LAK gives B2 CuZn (r2SCAN structure) a ballistic conductance per unit area across the (001) plane of 1.03 ×10¹⁵ S/m², a ballistic conductance per unit area across the (110) plane of 1.02 ×10¹⁵ S/m² and a ballistic conductance per unit area across the (111) plane of 1.08 ×10¹⁵ S/m². r2SCAN-D4/SMD//B3LYP-D4 with no outer waters and a literature proton hydration energy predicts that the aqueous half-reaction [RuOF4(H2O)] + 2 e⁻ ⇌ [RuF4(OH)2]²⁻ (remark: the same calculation in ωB97M-V/SMD missed its lab check; the method's mean absolute error on like measurements is 0.26 V) has an E° vs SHE of 1.21 V. CCSD(T)//ωB97X-D3(BJ) gives the gas-phase ion-pair formation e⁻ + CH2=CHCN → CHCHCN⁺ (rearranged) + H⁻ + e⁻ (parent molecule: acrylonitrile) (remark: not checked against measurements) a thermodynamic threshold (T = 0 K) of 13.11 eV. rev-vdW-DF2 gives CF3CHO on Rh(111) (remark: this method missed its lab check) an Ead (negative = bound) of -1.24 eV and a formation energy relative to H2O(g), CH4(g), HF(g) and H2(g) of 3.55 eV. a collision-limit estimate on ωB97M(2)//PBE0-D3(BJ) gives the gas-phase reaction AgH → Ag + H (remark: not checked against measurements) an upper bound on log10(k∞/s⁻¹) at 200 °C of -9.8, an upper bound on log10(k∞/s⁻¹) at 300 °C of -5.4 and an upper bound on log10(k∞/s⁻¹) at 400 °C of -2.4. LAK on r2SCAN geometries gives an O atom (bonded to 2 In, 1 Ga and 2 Zn; to 2 In, 1 Ga and 1 Zn without the defect; 3.22 Å from the defect) at interstitial H (charge -1; as H on metal; nearest metals Zn at 1.6 Å, Zn at 1.8 Å, In at 2.7 Å, Zn at 3.2 Å and Zn at 3.6 Å) in amorphous InGaZnO4 generated with a cooling rate of 270 K/ps (remark: such values missed their lab check; a learned potential made the glass; the structure isn't a minimum in HSE06; usually not the lowest form at this charge) a NQCC C_Q for ¹⁷O of 2.61 MHz. r2SCAN meta-GGA predicts that an O atom (bonded to 2 In and 2 Zn; 2.83 Å from the defect) at an O vacancy holding one H (charge -1; as H on metal; the missing O was bonded to 1 In, 1 Ga and 2 Zn; nearest metals In at 1.9 Å, Ga at 1.9 Å, Zn at 2.4 Å, Zn at 2.4 Å and Zn at 3.4 Å) in amorphous oxide with a metal composition of In:Ga:Zn = 2:1:3 (remark: not checked against measurements; a learned potential made the glass; it may ionize in a larger cell; metals trap two of the electrons, and in HSE06 such forms are almost never as stable as charge +1; without the cell's charged background, about 0.2 eV higher per unit of positive charge; with the core hole its sign may differ) has an initial-state O 1s core-level binding energy shift relative to the O average in the defect-free film of -0.22 eV and a ΔEB(O 1s, initial state) with respect to the same site in the defect-free cell of -0.07 eV. r2SCAN meta-GGA predicts that an In atom (bonded to 6 O; 3.60 Å from the defect) at interstitial H (charge -1; as a hydroxyl; nearest metals In at 2.5 Å, In at 2.7 Å, In at 2.7 Å, In at 2.7 Å and In at 2.8 Å) in In-Ga-O in the amorphous phase (In:Ga at. ratio 3:1) (remark: not checked against measurements; a learned potential made the glass; it may ionize in a larger cell; metals trap two of the electrons, and in HSE06 such forms are almost never as stable as charge +1; without the cell's charged background, about 0.2 eV higher per unit of positive charge; with the core hole its sign may differ) has an initial-state In 1s core-level binding energy shift relative to the In average in the defect-free film of -0.06 eV and a ΔEB(In 1s, initial state) with respect to the same site in the defect-free cell of -0.01 eV.